According to r²SCAN with HSE06 band edges, Al on Bi's site in Bi3Al5O12 (space group Ia-3d) (remark: further charges may be stable) has a transition level above valence band (0/-2) of 3.52 eV and a transition level below conduction band (0/-2) of 0.84 eV.

At the r²SCAN with HSE06 band edges level, a cobalt-for-titanium substitution (CoTi) in Ti₃Ca₂O₈ (space group C2/m, monoclinic) (crystallographic site 2a located at 0, 0, 0) (remark: further charges may be stable) shows a transition level above valence band (+1/0) of 1.10 eV, a transition level below conduction band (+1/0) of 3.31 eV, a transition level above valence band (0/-1) of 2.12 eV, a transition level below conduction band (0/-1) of 2.29 eV, a transition level above valence band (-1/-2) of 3.42 eV and a transition level below conduction band (-1/-2) of 1.00 eV.

According to hybrid DFT (HSE06), a nitrogen-for-tellurium substitution (NTe) in SbSiTe₃ (space group R-3, rhombohedral) has a transition level above valence band (0/-1) of 0.01 eV and a transition level below conduction band (0/-1) of 0.91 eV.

At the r²SCAN+rVV10 with HSE06 band edges level, a vacant selenium site (VSe) in ordered Mg₀.₅Zn₀.₅Se (space group Cm, monoclinic) (crystallographic site 2a located at 0.93, 0, 0.32) shows a transition level above valence band (+2/0) of 1.62 eV, a transition level below conduction band (+2/0) of 1.37 eV, a transition level above valence band (0/-1) of 2.72 eV, a transition level below conduction band (0/-1) of 0.28 eV, a transition level above valence band (-1/-2) of 2.77 eV and a transition level below conduction band (-1/-2) of 0.23 eV.